Computed values

compound	case	theory	remark	result
Si46N32C26H28 model of a-SiCN:H at 21 at% H	one NH3 molecule, at one cell's bottleneck, in a ring of 10 Si, 6 C and 4 N atoms, centred 1.79 Å from the nearest atom of the undisturbed glass, closest contact H to N 1.85 Å	PBE0-D3(BJ) on r2SCAN+rVV10 geometries	not checked against measurements; the glass is a bond-switching model; for the intact gas, which may also react with the glass	activation energy for permeation, from the gas phase to the top of the easiest path through the glass 0.31 eV
borosilicate glass with an atomic ratio B:Si = 4:15 (modeled as Si30B8O72)	one He atom, at one cell's bottleneck, in a ring of 8 Si, 2 B and 10 O atoms, centred 1.99 Å from the nearest atom of the undisturbed glass, closest contact He to O 2.23 Å	rev-vdW-DF2 on r2SCAN+rVV10 geometries	not checked against measurements; the glass is a bond-switching model	activation energy for permeation, from the gas phase to the top of the easiest path through the glass 0.45 eV; diffusion activation energy E_D (maximum along the most favourable pathway through the glass, measured from the most stable site) 0.52 eV
non-crystalline GeSe	one H2O molecule, at one cell's bottleneck, centred 1.66 Å from the nearest atom of the undisturbed glass, closest contact H to Se 2.19 Å	rev-vdW-DF2 on r2SCAN+rVV10 geometries	not checked against measurements; a learned potential made the glass; a lower path may be missing	activation energy for permeation, from the gas phase to the top of the easiest path through the glass 0.78 eV; diffusion activation energy E_D (maximum along the most favourable pathway through the glass, measured from the most stable site) 1.24 eV
amorphous HfO2	one triplet O2 molecule, at one cell's bottleneck, centred 1.52 Å from the nearest atom of the undisturbed glass, closest contact O to O 2.11 Å	rev-vdW-DF2 on r2SCAN+rVV10 geometries	not checked against measurements; a learned potential made the glass; bonds of the glass change; the search can miss sites where the gas takes an electron or reacts; for the intact gas, which may also react with the glass; the gas only turns or shifts at the saddle; the gas is partly an ion, which semilocal DFT favours; some of the gas's spin passes to the glass; a lower path may be missing	activation energy for permeation, from the gas phase to the top of the easiest path through the glass 3.60 eV; diffusion activation energy E_D (maximum along the most favourable pathway through the glass, measured from the most stable site) 1.57 eV
non-crystalline GeSe2	one Kr atom, at one cell's bottleneck, in a ring of 10 Ge and 10 Se atoms, centred 2.55 Å from the nearest atom of the undisturbed glass, closest contact Kr to Se 3.10 Å	r2SCAN+rVV10	not checked against measurements; a learned potential made the glass	activation energy for permeation, from the gas phase to the top of the easiest path through the glass 0.67 eV; diffusion activation energy E_D (maximum along the most favourable pathway through the glass, measured from the most stable site) 0.85 eV; ΔE_ZPE for the barrier to permeation 0.01 eV
ordinary-density a-SiO2 constructed with a bond-switching algorithm	one NO molecule	rev-vdW-DF2 on r2SCAN+rVV10 geometries	not checked against measurements; the glass is a bond-switching model; the search can miss sites where the gas takes an electron or reacts; in some cells one of the path's saddles is unconfirmed, so the barrier may be too low	5-cell median of the bottleneck energy on the easiest permeation path through the glass, relative to the permeant in vacuum 0.53 eV; energy barrier for diffusion along the easiest path through the glass (highest point minus lowest-energy site, median of 5 supercells) 0.79 eV
SiO2 (amorphous, Si:OH = 6:1, model formula Si36O75H6)	one NO molecule	PBE0-D3(BJ) on r2SCAN+rVV10 geometries	not checked against measurements; the glass is a bond-switching model; the search can miss sites where the gas takes an electron or reacts; in some cells the top is approximate, as no saddle converged, or what the saddle joins is unconfirmed	5-cell median of the bottleneck energy on the easiest permeation path through the glass, relative to the permeant in vacuum 0.63 eV; energy barrier for diffusion along the easiest path through the glass (highest point minus lowest-energy site, median of 5 supercells) 0.89 eV
non-crystalline InGaZnO4	one N2 molecule, at one cell's bottleneck, centred 1.25 Å from the nearest atom of the undisturbed glass, closest contact N to O 2.21 Å	PBE0-D3(BJ) on r2SCAN+rVV10 geometries	not checked against measurements; a learned potential made the glass; bonds of the glass change; what the saddle joins is unconfirmed; the barrier is only a lower bound for its path; a lower path may be missing	activation energy for permeation, from the gas phase to the top of the easiest path through the glass 4.49 eV; diffusion activation energy E_D (maximum along the most favourable pathway through the glass, measured from the most stable site) 3.95 eV
non-crystalline MgAl2O4	one N2 molecule, at one cell's bottleneck, centred 1.59 Å from the nearest atom of the undisturbed glass, closest contact N to Mg 2.17 Å	r2SCAN on r2SCAN+rVV10 geometries	not checked against measurements; a learned potential made the glass; bonds of the glass change; what the saddle joins is unconfirmed; a lower path may be missing; the top is approximate, as no saddle converged	activation energy for permeation, from the gas phase to the top of the easiest path through the glass 4.11 eV; diffusion activation energy E_D (maximum along the most favourable pathway through the glass, measured from the most stable site) 3.31 eV
non-crystalline LaAlO3	one Kr atom, at one cell's bottleneck, in a ring of 5 Al and 5 O atoms, centred 1.62 Å from the nearest atom of the undisturbed glass, closest contact Kr to O 2.56 Å	PBE0-D3(BJ) on r2SCAN+rVV10 geometries	not checked against measurements; a learned potential made the glass; bonds of the glass change; a lower path may be missing	activation energy for permeation, from the gas phase to the top of the easiest path through the glass 4.39 eV
amorphous ZrSiO4	one H2O molecule, at one cell's bottleneck, in a ring of 2 Zr, 4 Si and 6 O atoms, centred 2.05 Å from the nearest atom of the undisturbed glass, closest contact H to O 1.90 Å	r2SCAN on r2SCAN+rVV10 geometries	not checked against measurements; a learned potential made the glass; bonds of the glass change; for the intact gas, which may also react with the glass; one of the path's saddles is unconfirmed, so the barrier may be too low; a lower path may be missing	activation energy for permeation, from the gas phase to the top of the easiest path through the glass 0.54 eV; diffusion activation energy E_D (maximum along the most favourable pathway through the glass, measured from the most stable site) 1.45 eV
non-crystalline Sc2O3	one Kr atom, at one cell's bottleneck, in a ring of 5 Sc and 5 O atoms, centred 1.99 Å from the nearest atom of the undisturbed glass, closest contact Kr to O 2.43 Å	rev-vdW-DF2 on r2SCAN+rVV10 geometries	not checked against measurements; a learned potential made the glass; bonds of the glass change; a lower path may be missing	activation energy for permeation, from the gas phase to the top of the easiest path through the glass 5.63 eV; diffusion activation energy E_D (maximum along the most favourable pathway through the glass, measured from the most stable site) 2.89 eV
non-crystalline As2Se3	one NH3 molecule, at one cell's bottleneck, centred 2.41 Å from the nearest atom of the undisturbed glass, closest contact H to Se 2.35 Å	rev-vdW-DF2 on r2SCAN+rVV10 geometries	not checked against measurements; a learned potential made the glass; a lower path may be missing	activation energy for permeation, from the gas phase to the top of the easiest path through the glass 0.30 eV; diffusion activation energy E_D (maximum along the most favourable pathway through the glass, measured from the most stable site) 0.79 eV
non-crystalline Ta3N5	one He atom, at one cell's bottleneck, in a ring of 4 Ta and 4 N atoms, centred 1.84 Å from the nearest atom of the undisturbed glass, closest contact He to N 2.04 Å	r2SCAN+rVV10	not checked against measurements; a learned potential made the glass; bonds of the glass change	activation energy for permeation, from the gas phase to the top of the easiest path through the glass 1.90 eV; diffusion activation energy E_D (maximum along the most favourable pathway through the glass, measured from the most stable site) 1.64 eV; ΔE_ZPE for the barrier to permeation 0.10 eV
amorphous GeS2	one CO molecule, at one cell's bottleneck, centred 2.52 Å from the nearest atom of the undisturbed glass, closest contact C to S 2.91 Å	PBE0-D3(BJ) on r2SCAN+rVV10 geometries	not checked against measurements; a learned potential made the glass; one of the path's saddles is unconfirmed, so the barrier may be too low	activation energy for permeation, from the gas phase to the top of the easiest path through the glass 0.30 eV; diffusion activation energy E_D (maximum along the most favourable pathway through the glass, measured from the most stable site) 0.60 eV
non-crystalline TiSi2O6	one H2O molecule, at one cell's bottleneck, in a ring of 5 Ti, 7 Si and 12 O atoms, centred 1.82 Å from the nearest atom of the undisturbed glass, closest contact H to O 2.02 Å	r2SCAN+rVV10	not checked against measurements; a learned potential made the glass; one of the path's saddles is unconfirmed, so the barrier may be too low; a lower path may be missing	activation energy for permeation, from the gas phase to the top of the easiest path through the glass -0.18 eV; diffusion activation energy E_D (maximum along the most favourable pathway through the glass, measured from the most stable site) 0.94 eV; ΔE_ZPE for the barrier to permeation 0.10 eV